Formula & System & Theory & Remark & Thermochemical reaction threshold ΔE(0 K) [eV] \\
\hline
gas-phase dissociative electron attachment e⁻ + SiH3(NHMe) → SiH2(NHMe) + H⁻ & - & B2GP-PLYP-D3(BJ)//ωB97X-D3(BJ) & not checked against measurements & 3.22 \\
gas-phase dissociative ionization e⁻ + BMe3(OH2) → BMe3⁺ + H2O + 2 e⁻ & - & B2GP-PLYP-D3(BJ)//ωB97X-D3(BJ) & not checked against measurements & 9.81 \\
gas-phase dissociative ionization e⁻ + MoCl(OMe) → Mo(OMe)⁺ + Cl + 2 e⁻ & - & ωB97M-V//ωB97X-D3(BJ) & not checked against measurements & 11.45 \\
the gas-phase ion-pair formation e⁻ + AsH(vinyl) → As(vinyl)⁺ + H⁻ + e⁻ & - & B2GP-PLYP-D3(BJ)//ωB97X-D3(BJ) & not checked against measurements & 10.50 \\
polar dissociation of an isolated GeF$_2$(OH)$_2$ molecule to GeF$_2$(OH)⁺ and OH⁻ by electron impact & - & r²SCAN-D4//ωB97X-D3(BJ) & not checked against measurements & 11.94 \\
the gas-phase ion-pair formation e⁻ + In(NH3) → In⁻ + NH3⁺ + e⁻ & - & PBE0-D3(BJ)//ωB97X-D3(BJ) & not checked against measurements; an atom's spin-orbit lowering may be too small & 9.94 \\
gas-phase dissociative ionization e⁻ + ZrF4(SMe2) → ZrF4⁺ + Me2S + 2 e⁻ & - & ωB97M-V//ωB97X-D3(BJ) & not checked against measurements & 14.52 \\
gas-phase dissociative electron attachment e⁻ + AlMe3(AsH3) → AlMe2(AsH3) + CH3⁻ & - & ωB97M-V//ωB97X-D3(BJ) & not checked against measurements & 3.65 \\
gas-phase dissociative ionization e⁻ + SiH3(CH2Ph) → SiH3 + CH2Ph⁺ + 2 e⁻ & - & r²SCAN-D4//ωB97X-D3(BJ) & not checked against measurements & 10.20 \\
the gas-phase dissociative electron attachment e⁻ + Ti(O)H → TiO + H⁻ & - & B2GP-PLYP-D3(BJ)//ωB97X-D3(BJ) & not checked against measurements & 1.91 \\
the gas-phase dissociative ionization e⁻ + SiMeI → SiMe + I⁺ + 2 e⁻ & - & PBE0-D3(BJ)//ωB97X-D3(BJ) & not checked against measurements & 13.47 \\
e + Rh(OH)$_3$ → OH + Rh(OH)$_2$+ + 2e (dissociative ionization, gas phase) & - & r²SCAN-D4//ωB97X-D3(BJ) & not checked against measurements; a ground state's spin is unsure & 12.00 \\
Cl⁻ + HfCl$_2$I⁺ ion-pair channel of gas-phase HfCl$_3$I under electron impact & - & PBE0-D3(BJ)//ωB97X-D3(BJ) & not checked against measurements & 9.23 \\
gas-phase dissociative ionization e⁻ + RuCp(SiH3)(CO)2 → RuCp(SiH3)(CO) + CO⁺ + 2 e⁻ & - & r²SCAN-D4//ωB97X-D3(BJ) & not checked against measurements & 16.00 \\
gas-phase ion-pair formation e⁻ + GeMe3Cl → GeMe2Cl⁺ + CH3⁻ + e⁻ & - & B2GP-PLYP-D3(BJ)//ωB97X-D3(BJ) & not checked against measurements & 10.31 \\
the gas-phase ion-pair formation e⁻ + Hf(SiMe3)Cl3 → HfCl3⁻ + SiMe3⁺ + e⁻ & - & PBE0-D3(BJ)//ωB97X-D3(BJ) & not checked against measurements & 7.69 \\
gas-phase dissociative ionization e⁻ + BCpCl2 → BCl2 + Cp⁺ + 2 e⁻ & - & CCSD(T)//ωB97X-D3(BJ) & not checked against measurements & 12.08 \\
gas-phase dissociative ionization e⁻ + In(O)Me → InMe + O⁺ + 2 e⁻ & - & ωB97M-V//ωB97X-D3(BJ) & not checked against measurements & 17.07 \\
the gas-phase dissociative electron attachment e⁻ + LaI2(OH) → LaI(OH) + I⁻ & - & r²SCAN-D4//ωB97X-D3(BJ) & not checked against measurements & 0.89 \\
gas-phase reaction e + HfF$_2$(OH)$_2$ → OH⁺ + HfF$_2$(OH) + 2e & - & B2GP-PLYP-D3(BJ)//ωB97X-D3(BJ) & not checked against measurements & 18.69 \\
the gas-phase dissociative electron attachment e⁻ + RuO2H2 → RuO2H⁻ + H & - & r²SCAN-D4//ωB97X-D3(BJ) & not checked against measurements & 0.36 \\
the gas-phase ion-pair formation e⁻ + FeCp(CO)2 → FeCp(CO)⁻ + CO⁺ + e⁻ & - & ωB97M-V//ωB97X-D3(BJ) & not checked against measurements; spin-contaminated & 14.83 \\
the gas-phase dissociative electron attachment e⁻ + AlCl(AsH3) → Al(AsH3) + Cl⁻ & - & B2GP-PLYP-D3(BJ)//ωB97X-D3(BJ) & not checked against measurements & 1.51 \\
gas-phase dissociative electron attachment e⁻ + GaH(OMe)2 → GaH(OMe)⁻ + OCH3 & - & r²SCAN-D4//ωB97X-D3(BJ) & not checked against measurements & 2.19 \\
gas-phase dissociative ionization e⁻ + Ru(CO)3(CNMe) → Ru(CO)2(CNMe) + CO⁺ + 2 e⁻ & CNMe: methyl isocyanide & B2GP-PLYP-D3(BJ)//ωB97X-D3(BJ) & not checked against measurements & 15.90 \\
gas-phase dissociative ionization e⁻ + Hf(OMe) → Hf + OCH3⁺ (rearranged) + 2 e⁻ & - & ωB97M-V//ωB97X-D3(BJ) & not checked against measurements; an atom's spin-orbit lowering may be too small & 12.32 \\
gas-phase ion-pair formation e⁻ + AlMe2(NEtMe) → AlMe2⁻ + NEtMe⁺ (rearranged) + e⁻ & - & CCSD(T)//ωB97X-D3(BJ) & not checked against measurements & 8.36 \\
gas-phase reaction e + Hf(NH$_2$)$_3$ → NH$_2$⁺ + Hf(NH$_2$)$_2$ + 2e & - & B2GP-PLYP-D3(BJ)//ωB97X-D3(BJ) & not checked against measurements; the spin-orbit correction may lower a closed shell slightly too much & 15.39 \\
gas-phase dissociative ionization e⁻ + n-Si4H10 → SiH3SiH2SiH2 + SiH3⁺ + 2 e⁻ & parent molecule: tetrasilane & ωB97M-V//ωB97X-D3(BJ) & not checked against measurements & 11.19 \\
gas-phase ion-pair dissociation e⁻ + SnOI$_2$ → SnI$_2$⁺ (rearranged) + O⁻ + e⁻ & - & ωB97M-V//ωB97X-D3(BJ) & not checked against measurements & 9.73 \\
gas-phase dissociative ionization e⁻ + ZnMe → Zn + CH3⁺ + 2 e⁻ & - & ωB97M-V//ωB97X-D3(BJ) & not checked against measurements & 10.38 \\
the gas-phase dissociative ionization e⁻ + ZrCl3(OSiH3) → ZrCl2(OSiH3)⁺ + Cl + 2 e⁻ & - & ωB97M-V//ωB97X-D3(BJ) & not checked against measurements & 12.28 \\